Calculations on the (11-20) face of rhombohedral ordered Ga0.2Al0.8Sb in R3m, No. 160 (4.3 Å film) with DFT-r2SCAN yield a computed electronic band gap of 1.65 eV. Experimentally, Ga0.2Al0.8Sb (alloy, F-43m) has a band gap of 1.49 eV (300 K, cast ingot, p-type 8.6e17 to 2.8e18 cm-3, optical). Calculations on an Al-for-Ge substitution (Al_{Ge}) in cubic trigermanium tetranitride in I-43d, No. 220 (1 in 12) with DFT-PBE yield a total magnetic moment per cell of 1 μB and a largest atomic spin magnetic moment of 0.094 μB. Calculations on HfSnTeSSe2 in P1 with PBE0 yield a computed electronic band gap of 2.10 eV. Calculations on the (10-10) face of trigonal CSi2 in P-3m1, No. 164 (5.5 Å film) with DFT-PBEsol yield an electron work function of 4.77 eV.